Simulation summary

surface-bound NH3 on the (111) facet of rhodium, surface cell area 1.01 nm²
functional: RPBE//rev-vdW-DF2
adsorption energy per adsorbate averaged over the adlayer, 1.0 per square nanometre, negative if bound: -0.59 eV
adsorption energy per adsorbate averaged over the adlayer, 2.0 per square nanometre, negative if bound: -0.50 eV
adsorption energy per adsorbate averaged over the adlayer, 3.0 per square nanometre, negative if bound: -0.42 eV
adsorption energy per adsorbate averaged over the adlayer, 4.0 per square nanometre, negative if bound: -0.36 eV
adsorption energy per adsorbate averaged over the adlayer, 5.0 per square nanometre, negative if bound: -0.20 eV
adsorption energy per adsorbate averaged over the adlayer, 6.0 per square nanometre, negative if bound: -0.11 eV

CO2* dissociation to CO* + O* on O/Mo(110) with an initial coverage of 10.7 O atoms/nm², surface cell area 1.12 nm²
functional: RPBE//rev-vdW-DF2
remark: the layer has a lower arrangement that the search missed; the reactant is unbound in this method, so this means little
activation energy from the adsorbed reactant: 0.22 eV

freestanding HfO2 membrane with (111) faces and 8 cation layers, derived from the polar oIII polymorph (Pca2_1), polar direction c, 45 Å² surface cell with 1 H⁺ attached to the negative face and 1 OH⁻ to the positive face
functional: PBEsol on r2SCAN+rVV10 geometries
remark: not checked against measurements; sensitive to the arrangement of H
vacuum level of the positively polarized surface relative to the negatively polarized surface: 0.65 eV

LuCd2 (space group P6/mmm)
functional: RPBE
remark: the lattice has imaginary phonons at 295 K in one or more functionals
unit-cell parameter a: 5.010 Å
length of lattice vector c: 3.418 Å